Computed values

Be2SSe [I-42d] (at 16 GPa) was studied in SevenNet-l3i5 (machine-learned potential), where its cell volume per atom equals 14 Å^3/atom.
Within DFT-PBEsol, HfWSi2C4 [P3m1] is found to have a N(E) within ~0.2 eV of E$_F$ of 0.325 states/eV per atom.